hexagonal PdMoP2 (space group P63/mmc), neutral phosphorus monovacancy, 32-atom cell, μi = μi(pure element)
functional: MS0
remark: doubtful: it includes the strain energy of another functional's geometry
E_form: 1.70 eV